{"formula": "Ta2WRe4Al", "sg": "I4/mmm", "xc": "DFT-r2SCAN", "shear modulus [GPa]": 142, "Young's modulus [GPa]": 368}